{"compound": "Ti4N2PSb", "space_group": "#187", "system": "point defect Se_P, 1/4 substitution", "method": "DFT (LDA)", "DOS within ~0.4 eV of E_F [states/eV per atom]": 0.533}
{"compound": "Zr6FeBi2", "space_group": "#157", "method": "DFT (LDA)", "DOS within ~0.4 eV of E_F [states/eV per atom]": 1.013}
{"compound": "Au3AgZn4", "space_group": "#166", "system": "point defect V_Au⁰ (14-fold site), supercell of 32 atoms", "method": "WC", "DOS within ~0.4 eV of E_F [states/eV per atom]": 0.246}
{"compound": "Ta2Sn2S7Se", "space_group": "P3m1", "system": "neutral Ta-on-Sn antisite (site 2 of 2), 48-atom cell", "method": "DFT-r2SCAN", "DOS within ~0.4 eV of E_F [states/eV per atom]": 0.344}
{"compound": "La6AsP2Te3", "space_group": "#2", "system": "point defect Se_P, 1/8 substitution", "method": "DFT-r2SCAN", "DOS within ~0.4 eV of E_F [states/eV per atom]": 0.426}
{"compound": "NbNi2Sn", "space_group": "#225", "system": "point defect Sn_Nb⁰, supercell of 32 atoms", "method": "DFT-r2SCAN", "remark": "doubtful", "DOS within ~0.4 eV of E_F [states/eV per atom]": 0.549}
{"compound": "Y2RuNi3P4", "space_group": "#115", "system": "point defect Sb_P (site 2 of 3), 1/16 substitution", "method": "MS1", "DOS within ~0.4 eV of E_F [states/eV per atom]": 0.428}
{"compound": "dolerophanite (Cu2SO5)", "system": "point defect N_O (site 3 of 4), 1/20 substitution", "method": "DFT-PBEsol", "remark": "doubtful: the moment doesn't fit the electron count, so bands are partly filled on this k-mesh", "DOS within ~0.4 eV of E_F [states/eV per atom]": 0.395, "spin polarization near the Fermi level [%]": -14.66, "net spin magnetic moment per cell [μB]": 5.132, "largest local spin magnetic moment μ_spin [μB]": 0.622}
{"compound": "Ti6IrPd", "space_group": "#200", "system": "point defect Co_Ir, 1/4 substitution", "method": "DFT-r2SCAN", "DOS within ~0.4 eV of E_F [states/eV per atom]": 1.302}
{"compound": "ScPt5P", "space_group": "P4/mmm", "method": "rev-vdW-DF2", "DOS within ~0.4 eV of E_F [states/eV per atom]": 0.239}
{"compound": "Zr5AlSb3", "space_group": "#193", "system": "point defect Si_Al, 1/4 substitution", "method": "HISS", "DOS within ~0.4 eV of E_F [states/eV per atom]": 0.334}
{"compound": "IrNiO4", "space_group": "#109", "method": "DFT-PBEsol", "DOS within ~0.4 eV of E_F [states/eV per atom]": 0.648, "spin polarization near the Fermi level [%]": -1.28, "largest local spin magnetic moment μ_spin [μB]": 0.177}
{"compound": "TaRuRh2", "space_group": "P4/mmm", "system": "Pt substituting for Ru, 1 in 8", "method": "DFT (LDA)", "DOS within ~0.4 eV of E_F [states/eV per atom]": 0.744}
{"compound": "TaNbCo3Cu", "space_group": "#38", "system": "point defect Mo_Ta, 1/6 substitution", "method": "DFT-PBEsol", "DOS within ~0.4 eV of E_F [states/eV per atom]": 1.329}
{"compound": "Cu3AsS4", "space_group": "#215", "system": "point defect P_As, 1/4 substitution", "method": "DFT-HSE06", "DOS within ~0.4 eV of E_F [states/eV per atom]": 0.137}
{"compound": "Zr3NbAl12", "space_group": "#99", "system": "point defect Ge_Al (site 2 of 8), 1/24 substitution", "method": "DFT-r2SCAN", "DOS within ~0.4 eV of E_F [states/eV per atom]": 0.304}
{"compound": "IrAu2Zn5", "space_group": "#12", "system": "point defect Zn_Au⁰, supercell of 32 atoms", "method": "DFT-PBEsol", "DOS within ~0.4 eV of E_F [states/eV per atom]": 0.292}
{"compound": "MgYRh", "space_group": "#157", "system": "point defect Zr_Y, 1/9 substitution", "method": "DFT-PBEsol", "DOS within ~0.4 eV of E_F [states/eV per atom]": 0.580}
{"compound": "Ti3Ni", "space_group": "Pm-3n", "system": "Hf substituting for Ti, 1 in 24", "method": "vdW-DF3-opt2", "DOS within ~0.4 eV of E_F [states/eV per atom]": 1.335}
{"compound": "MgHfNi4", "space_group": "#216", "system": "point defect V_Mg⁰, supercell of 24 atoms", "method": "r2SCAN+rVV10", "DOS within ~0.4 eV of E_F [states/eV per atom]": 0.740}
{"compound": "Ca2Pt4ZnSn3", "space_group": "#115", "system": "point defect Zn_i⁰, supercell of 30 atoms", "method": "DFT-HSE06", "DOS within ~0.4 eV of E_F [states/eV per atom]": 0.370}
{"compound": "TiNi2Si6", "space_group": "#164", "system": "point defect V_Si⁰ (next to 1 Ni, 3 Si and 3 Ti), supercell of 36 atoms", "method": "DFT-HSE06", "DOS within ~0.4 eV of E_F [states/eV per atom]": 0.234}
{"compound": "Hf3Co2Cu2Au", "space_group": "#40", "method": "optB88-vdW", "DOS within ~0.4 eV of E_F [states/eV per atom]": 0.690}
{"compound": "Y2TeSe", "space_group": "#99", "system": "point defect Se_Te⁰, supercell of 32 atoms", "method": "optB88-vdW", "DOS within ~0.4 eV of E_F [states/eV per atom]": 0.536}
{"compound": "Cu3Sn", "space_group": "P63/mmc", "system": "Ta substituting for Sn, 1 in 6", "method": "DFT-PBEsol", "DOS within ~0.4 eV of E_F [states/eV per atom]": 0.324}
{"compound": "WRh7", "space_group": "#225", "system": "point defect W_Rh⁰ (next to 12 Rh), supercell of 32 atoms", "method": "DFT-PBEsol", "DOS within ~0.4 eV of E_F [states/eV per atom]": 1.002}
{"compound": "ScCu2Si", "space_group": "#63", "method": "vdW-DF2", "DOS within ~0.4 eV of E_F [states/eV per atom]": 0.466}
{"compound": "La3IrIn3Sn2", "space_group": "#157", "system": "point defect Ir_In⁰, supercell of 27 atoms", "method": "DFT-HSE06", "DOS within ~0.4 eV of E_F [states/eV per atom]": 0.321}
{"compound": "Ti4VAl2C3", "space_group": "#166", "system": "point defect Cl_C (next to 3 Ti and 3 V), 1/12 substitution", "method": "v2-sregTM", "DOS within ~0.4 eV of E_F [states/eV per atom]": 0.449}
{"compound": "MgNi2P2", "space_group": "#139", "system": "point defect Co_Ni, 1/10 substitution", "method": "r2SCAN+rVV10", "DOS within ~0.4 eV of E_F [states/eV per atom]": 0.442}
{"compound": "WSnS3Se", "space_group": "#25", "method": "rVV10", "DOS within ~0.4 eV of E_F [states/eV per atom]": 0.382}
{"compound": "Ba4SrIn6", "space_group": "#187", "system": "point defect Al_In (10-fold site), 1/18 substitution", "method": "DFT-PBEsol", "DOS within ~0.4 eV of E_F [states/eV per atom]": 0.699}